[r2SCAN+SOC] titanium germanide (Ti₅Ge₃) in P6₃/mcm, Ir_Ge, 1 in 12: density of states within about 0.4 eV of the Fermi level = 0.742 states/eV per atom
[EAM (force field)] Co-Ni-Cu compound Co₇Ni₂Cu in P3m1: elastic constant C44 = 59.31 GPa, Poisson's ratio (Hill average) = 0.329
[r2SCAN] CoFCl in P2₁/m, 2D form, 1 layer: electron affinity = 5.05 eV
[SevenNet-0 (machine-learned potential)] Mn-Cu-Ga compound MnCu₂Ga in Fm3̄m, (110) slab, 4.1 Å film: surface energy = 1.08 J/m2
[r2SCAN] Nb-W compound Nb₃W in P4/mmm: lattice constant a = 4.617 Å, lattice constant c = 3.253 Å, density = 11.08 g/cm³, mean distance to the nearest neighbour = 2.824 Å, mean distance from W to its 8 nearest neighbours = 2.824 Å
[rMS-RPBEl] hafnium titanium nickel silicide (HfTiNi₂Si₈) in P1: density of states within about 0.4 eV of the Fermi level = 0.379 states/eV per atom
[r2SCAN+D3(BJ)-ATM] Ruddlesden-Popper Ba2ZrO4 in I4/mmm, (100) surface, 6.3 Å film: calculated band gap = 2.78 eV
[WC] Pb₅SnS₄Se₂(101̄0) slab in P3̄m1, 3.6 Å film: calculated band gap = 0.39 eV
[r2SCAN] Ta-W-Mo compound TaW₅Mo₂ in I4/mmm, V_Mo⁰, 32-atom cell: density of states within about 0.4 eV of the Fermi level = 0.478 states/eV per atom
[rVV10] RbTaSBr₄ in C2, Br_S⁰, 28-atom cell, from the pure elements: defect formation energy = 0.23 eV
[HISS] Rh₂Zn₄GeSi in P6̄m2: density of states within about 0.4 eV of the Fermi level = 0.149 states/eV per atom
[r2SCAN+D3(BJ)] HfTi2SnS8 in P2/m, neutral O interstitial, 24-atom cell: largest shift of a host atom = 0.920 Å
[PBEsol] AgPSe in Pnma: elastic Debye temperature = 206.6 K
[r2SCAN0] In₃Al₄As₄Sb₃ in Cm, In_Sb⁰ (site 1 of 3), 42-atom cell (remark: doubtful: the moment doesn't fit the electron count, so bands are partly filled on this k-mesh): calculated gap between filled and empty levels = 0.000 eV, net spin moment of the cell = 1 μB, largest spin moment on one atom = 0.141 μB
[optB88-vdW] Ge3SiC in Cm: density of states within about 0.4 eV of the Fermi level = 0.051 states/eV per atom
[PBEsol] Pt-Cu compound Pt₂Cu in Pnma, (001) slab, 16.2 Å film: surface energy = 1.96 J/m2